r²SCAN+rVV10 predicts that Tl2PrPmS4 (P2/m) has a hole effective mass mh* normal to the (001) plane of 0.23 m0, a hole effective mass along b of 0.50 m0 and a hole effective mass along the a axis of 0.50 m0.
r²SCAN+rVV10 gives SrUP2S8 (No. 135) a heat of formation of -1.1 eV atom⁻¹.
r²SCAN predicts that Hf2NiAu3 (P4mm) has a PDOS(EF) of hafnium 5d orbitals per eV per atom of Hf of 0.40, a PDOS(EF) of nickel 3d orbitals per eV per atom of Ni of 0.15 and a PDOS(EF) of gold 5d orbitals per eV per atom of Au of 0.033.
r²SCAN gives FeBe5 (No. 216) a highest spin moment in any atom-centred sphere of 2.30 μ_B.
r²SCAN+rVV10 gives C14H18MgO6 (No. 14) a mh* (DOS) of 5.7 m0, a 300 K effective density of valence-band states NV of 3.4e+20 cm^-3 and an energy offset between the first and second valence bands of 0.02 eV.
r²SCAN gives BaIrAl2 (No. 166) an optical absorption per unit volume of a small spherical particle in water between 400 and 700 nm of 27 μm²/μm³ and an optical absorption per unit volume of a small spherical particle in water between 700 and 1350 nm of 5.4 μm²/μm³.
r²SCAN gives ZrZn5 (No. 65) a stiffness matrix element C11 of 180 GPa, a stiffness matrix element C12 of 85.5 GPa, a stiffness matrix element C13 of 44.8 GPa, a stiffness matrix element C22 of 141 GPa, a stiffness matrix element C23 of 72.1 GPa and a stiffness matrix element C33 of 185 GPa.
HSE predicts that FrCmO2 (No. 194) has a calculated VBM–CBM gap of 3.3 eV.
r²SCAN predicts that AgIn (No. 12) has a principal component of the electric field gradient at the silver site of 3.42 ×10²¹ V/m², an electric field gradient asymmetry η at the silver nucleus of 0.59, a principal component of the electric field gradient at the indium site of 12.4 ×10²¹ V/m², an electric field gradient asymmetry η at the indium nucleus of 0.36, an unsigned quadrupole coupling constant (QCC) of In of 231 MHz and a highest NQR transition frequency for In of 38.1 MHz.
r²SCAN predicts that RhSi3As2 (P1) has a ⟨V_Bader⟩(Rh) of 19.2 Å³, a ⟨V_Bader⟩(Si) of 14.0 Å³ and a ⟨V_Bader⟩(As) of 23.5 Å³.
r²SCAN gives V4Cr2Ga3C3 (No. 15) a PDOS(EF) of vanadium 3d orbitals per eV per atom of V of 0.72, a PDOS(EF) of chromium 3d orbitals per eV per atom of Cr of 0.84, a PDOS(EF) of gallium 4s orbitals per eV per atom of Ga of 0.008, a PDOS(EF) of gallium 4p orbitals per eV per atom of Ga of 0.093 and a PDOS(EF) of carbon 2p orbitals per eV per atom of C of 0.053.
r²SCAN predicts that Mo2CoB2 (No. 71) has a real part of the dielectric constant at a wavelength of 633 nm of 2.2 and an Im(ε) at 633 nm of 27.